Calculated properties

- tetragonal copper(II) chromite (space group #141), element: Cu: PBEsol+U+V (U and V by linear response) highest PBEsol+U+V on-site magnetic moment 2.49 Bohr magnetons
- iron iridium oxide FeIrO3 (space group #194), element: Fe: PBEsol+U+V (U and V by linear response) highest PBEsol+U+V on-site magnetic moment 3.67 Bohr magnetons
- Cu4Mn3FeIn8O20 (space group #25), element: Mn: PBEsol+U+V (U and V by linear response) highest PBEsol+U+V on-site magnetic moment 3.74 Bohr magnetons